Computed values

TaCr3S8 [R-3m, #166], 120° spin configuration
functional: LDA
calculated band-gap energy: 0.00 eV

HfZrMo4O16 [Pm, #6], +0.8% equibiaxial strain in (001)
functional: CAM-B3LYP
calculated band-gap energy: 8.00 eV

Y2Pt2In [P4/mbm], +1.5% biaxial strain in the (001) plane
functional: HSE06
calculated band-gap energy: 0.00 eV

RbNaZnTe2 [C2/c, #15]
functional: HSE06
calculated band-gap energy: 2.60 eV